DFT results

BiIn2Se (No. 166) was studied in HSE06 hybrid DFT (remark: doubtful: it includes the strain energy of another functional's geometry), where its total energy with respect to the C2/m-ordered phase equals 41.82 meV per atom.